Simulation summary

formula, system, functional, Cl–H distance (bond broken in the reaction) [angstrom], Cl-H MBO (bond broken on reaction), r(Ru–Cl) for the bond made in the reaction [angstrom], Mayer bond order (MBO) of the Ru–Cl bond created during the reaction, r(Ru–H) for the bond made in the reaction [angstrom], Mayer bond order (MBO) of the Ru–H bond created during the reaction
an intermediate of the gas-phase oxidative addition Ru(cod)(CO)2 + HCl → RuH(cod)Cl(CO)2, "singlet, with both the old and the new bonds; cod: 1,5-cyclooctadiene", ωB97X-D3(BJ), 1.36, 0.73, 2.73, 0.33, 1.97, 0.16